compound & space group & case & functional & remark & result \\
\hline
NiCo2Ge2 & P3m1 & - & LDA & - & mean density of states in a window of roughly ±0.2 eV centred on E_F 0.825 states/eV per atom; isotropic shear modulus μ (Hill approximation) 76.89 GPa; aggregate Young's modulus Y (VRH) 205.2 GPa; C11 330.0 GPa; C12 192.4 GPa; C13 103.1 GPa \\
MgPb & Pmma & (100) surface, 13.3 Å film & r²SCAN & doubtful & mean density of states in a window of roughly ±0.2 eV centred on E_F 0.376 states/eV per atom \\